Calculated properties

Calculations on scandium substituting for germanium in cristobalite-like GeSe2 (I-42d) with HSE06 hybrid DFT yield a minimum Sc–Se interatomic distance in charge state +1 of 2.54 Å, a distance of the Sc atom from the lattice site, charge +1 of 1.79 Å, a minimum Sc–Se interatomic distance in charge state -1 of 2.55 Å and a distance of the Sc atom from the lattice site, charge -1 of 0.01 Å.
With r2SCAN+rVV10, we obtain for Sc on Bi's site in rhombohedral Bi2Se3 (R-3m) a minimum Sc–Se interatomic distance in charge state 0 of 2.73 Å and a distance of the Sc atom from the lattice site, charge 0 of 0.20 Å.